Calculated properties

r²SCAN predicts that LaYCuSi3 (space group Fmmm) has an energy of formation of -0.78 eV per atom.

r²SCAN gives Sc4IrAl3 (space group Pmmm) an energy of formation of -0.65 eV per atom.

r2SCAN+rVV10 predicts that Br5GaRb4 (space group I4, no. 79) has an energy of formation of -1.67 eV per atom.

r²SCAN predicts that C2CaNi8Y (space group P6/mmm, no. 191) has an energy of formation of -0.20 eV per atom.

r2SCAN+rVV10 predicts that Ba3GaS4Br (space group Pnma) has an energy of formation of -2.13 eV per atom.

r2SCAN+U gives Li2Mn(CO3)(SO4) (space group P21/m) an energy of formation of -1.94 eV per atom.

r²SCAN gives O2Zr (space group C2/m, no. 12) an energy of formation of -3.61 eV per atom. Experimentally, O2Zr (phase not stated) has a formation enthalpy of -1096.7 kJ/mol.

r²SCAN gives HS2Y (space group P21/m, no. 11) an energy of formation of -1.56 eV per atom.

r²SCAN gives Au3Ba2Zn5 (space group Ibam, no. 72) an energy of formation of -0.46 eV per atom.

r²SCAN predicts that Ga3LaRu (space group Pm-3m, no. 221) has an energy of formation of -0.54 eV per atom.

r²SCAN predicts that Li4O18 (space group P21/c, no. 14) has an energy of formation of -0.48 eV per atom.

r²SCAN predicts that B2CrIr5Mg2 (space group P4/mbm, no. 127) has an energy of formation of -0.47 eV per atom.